DFT results

[r²SCAN] ordered In0.5Al0.5P0.75Sb0.25 [R3m, no. 160]: orientationally averaged effective hole mass (harmonic average) = 0.257 m₀
[GGA-PBEsol] C5Si4Ti [P3m1, no. 156] (remark: doubtful): orientationally averaged effective hole mass (harmonic average) = 0.587 m₀
[LMBJ] AlBBa2MgO6 [R3m, no. 160]: orientationally averaged effective hole mass (harmonic average) = 1.553 m₀
[HSE] ordered Cd0.25Zn0.25Hg0.5S0.25Te0.75 [Amm2, no. 38]: orientationally averaged effective hole mass (harmonic average) = 0.142 m₀, ΔE_mix vs. Amm2 CdHg3STe3 and Amm2 CdZn3STe3 = 0.852 meV per atom
[r²SCAN] AgSScSe [Cm, no. 8]: orientationally averaged effective hole mass (harmonic average) = 0.342 m₀
[GGA-PBEsol] BiNa2O6Ta [Fm-3m, no. 225] (remark: doubtful): orientationally averaged effective hole mass (harmonic average) = 1.546 m₀
[r²SCAN] AsRbSe3 [Immm, no. 71] (remark: doubtful): orientationally averaged effective hole mass (harmonic average) = 0.769 m₀
[r²SCAN] Br4CsOTa [C2, no. 5] (remark: doubtful): orientationally averaged effective hole mass (harmonic average) = 1.642 m₀
[rVV10] Mg2S2Sc2Se3 [P-3m1, no. 164]: orientationally averaged effective hole mass (harmonic average) = 0.662 m₀, isotropic shear modulus μ (Hill approximation) = 9.03 GPa, modulus of elasticity (Hill average) = 25.05 GPa, C11 = 66.60 GPa, C12 = 28.44 GPa
[r²SCAN] AsAuO2 [P2_1/m, no. 11] (remark: doubtful: it relaxed to a cell whose proportions differ from the given one's by over 8%): orientationally averaged effective hole mass (harmonic average) = 0.856 m₀, isotropic shear modulus μ (Hill approximation) = 11.25 GPa, modulus of elasticity (Hill average) = 29.51 GPa, ω_max(Γ) of the simulation cell = 737.4 cm-1, ν_VRH = 0.312, longitudinal sound velocity v_l (polycrystalline) = 2.256 km s⁻¹
[GGA-PBEsol] AgRbS4Sc2 [P-6m2, no. 187] (remark: doubtful: two programs disagree under PBEsol): orientationally averaged effective hole mass (harmonic average) = 1.367 m₀
[r²SCAN+rVV10] ordered Sn0.5Ge0.5Se0.75Te0.25 [Pm, no. 6]: orientationally averaged effective hole mass (harmonic average) = 0.357 m₀
[GGA-PBEsol] MgCdZn2S4 [I-42m]: orientationally averaged effective hole mass (harmonic average) = 0.453 m₀, isotropic shear modulus μ (Hill approximation) = 24.24 GPa, modulus of elasticity (Hill average) = 65.00 GPa, C11 = 85.14 GPa, C12 = 58.21 GPa
[vdW-DF2] AuBS2 [I-42d, no. 122]: orientationally averaged effective hole mass (harmonic average) = 0.849 m₀
[GGA-PBEsol] AlNaSSe [C2, no. 5] (remark: doubtful): orientationally averaged effective hole mass (harmonic average) = 0.626 m₀
[r²SCAN] As4Ga5In2P3 [R3m, no. 160]: orientationally averaged effective hole mass (harmonic average) = 0.211 m₀
[r²SCAN] Ga5InPSb5 [Pmm2, no. 25] (remark: doubtful: the gap is so narrow that the bands may be inverted): orientationally averaged effective hole mass (harmonic average) = 0.056 m₀
[r²SCAN] CuSiPS [R3m]: orientationally averaged effective hole mass (harmonic average) = 0.504 m₀
[rSCAN] ordered Ba0.25Sr0.75S [P4/mmm, no. 123]: orientationally averaged effective hole mass (harmonic average) = 0.574 m₀
[r²SCAN] ordered AgIn0.5Al0.5Te2 [I-4, no. 82]: orientationally averaged effective hole mass (harmonic average) = 0.270 m₀
[GGA-PBEsol] Ag2S2Sr [I4/mmm, no. 139] (remark: doubtful): orientationally averaged effective hole mass (harmonic average) = 0.573 m₀
[GGA-PBEsol] AgBrCl3Ga [P1, no. 1] (remark: doubtful: two programs disagree under PBEsol): orientationally averaged effective hole mass (harmonic average) = 3.974 m₀
[DFT-LDA] Sb2STeSe [P2/m] (remark: doubtful): orientationally averaged effective hole mass (harmonic average) = 0.164 m₀
[rVV10] BiF2S2Sb [Pmn2_1, no. 31]: orientationally averaged effective hole mass (harmonic average) = 0.790 m₀, ω_max(Γ) of the simulation cell = 322.1 cm-1
[r²SCAN+D3(BJ)] ordered Zr0.5Ti0.5S2Br2 [C2, no. 5]: orientationally averaged effective hole mass (harmonic average) = 2.654 m₀, ω_max(Γ) of the simulation cell = 575.0 cm-1, ΔE_mix vs. C2/m ZrS2Br2 and C2/m TiS2Br2 = 5.372 meV per atom
[GGA-PBEsol] BiCsHY [P3m1, no. 156] (remark: doubtful): orientationally averaged effective hole mass (harmonic average) = 1.133 m₀
[r²SCAN] PSbSiZn [I2_12_12_1, no. 24]: orientationally averaged effective hole mass (harmonic average) = 0.190 m₀, ω_max(Γ) of the simulation cell = 423.9 cm-1
[GGA-PBEsol] ordered CuIn0.5Al0.5TeSe [P1, no. 1]: orientationally averaged effective hole mass (harmonic average) = 0.164 m₀, isotropic shear modulus μ (Hill approximation) = 24.15 GPa, modulus of elasticity (Hill average) = 63.93 GPa, ν_VRH = 0.323, longitudinal sound velocity v_l (polycrystalline) = 4.064 km s⁻¹
[GGA-PBEsol] Ge5Si7 [P3m1, no. 156]: orientationally averaged effective hole mass (harmonic average) = 0.147 m₀, isotropic shear modulus μ (Hill approximation) = 57.86 GPa, modulus of elasticity (Hill average) = 141.0 GPa, C11 = 168.6 GPa, C12 = 46.58 GPa
[r²SCAN] MgCd3Hg2S6 [P3m1]: orientationally averaged effective hole mass (harmonic average) = 0.330 m₀
[DFT-LDA] O6OsRb2Sr [Fm-3m, no. 225] (remark: doubtful): orientationally averaged effective hole mass (harmonic average) = 2.872 m₀
[r²SCAN] BaSrC2O6 [Pm] (remark: doubtful): orientationally averaged effective hole mass (harmonic average) = 2.410 m₀